1. one O2 molecule on free-standing monolayer 1H-MoS2 with one Mo vacancy, chemisorbed in dissociated form: r2SCAN+rVV10 (remark: one such state, which may not be the lowest) distance between the center of mass and the sheet midplane 1.24 angstrom, in-plane distance from the molecule's centre of mass to the defect centre 1.07 angstrom, Bader charge of the molecule's atoms together -2.11 e, closest O(molecule)···S(sheet) contact 1.48 angstrom, closest O(molecule)···Mo(sheet) contact 2.12 angstrom, O-O distance between the molecule's formerly bonded atoms 2.896 Å